First-principles data

With HSE06, we obtain for a Zn_{Si} center in diamond cubic Si (space group Fd-3m, cubic) (charge -1, spin 1/2, about Cs symmetry, nucleus: Si with 4 Si at 2.35 to 2.36 Å, 3.8 Å from the atom with the most spin) (remark: the isotropic part lacks core polarization) an isotropic HFCC of ²⁹Si of -14.4 MHz and a silicon-29 dipolar hyperfine coupling constant (A∥ − A_iso)/2 of -4.46 MHz.